First-principles data

Formula  Symmetry  Functional  Result  lab value
L12 ScGa3  -  r²SCAN  density ρ 6.25 g cm⁻³; formation energy ΔE_cp relative to the most competing phases -45 meV per atom; cohesive energy 3.65 eV/atom; DOS(E_F) 0.43 per eV per atom  -
OsSi2  Cmce  r²SCAN  density ρ 9.66 g cm⁻³; formation energy ΔE_cp relative to the most competing phases -105 meV per atom; cohesive energy 6.30 eV/atom  density 9.66 g/cm³ (orthorhombic, X-ray density, X-ray diffraction)